trigonal Al₆AsP₅ (P31m) / DFT (PBE) / formation energy: -0.61 eV per atom
tetragonal ordered Ta₀.₅Nb₀.₅Se₄ (P422) / PET-OMAD-S (machine-learned potential) / formation energy: -0.57 eV per atom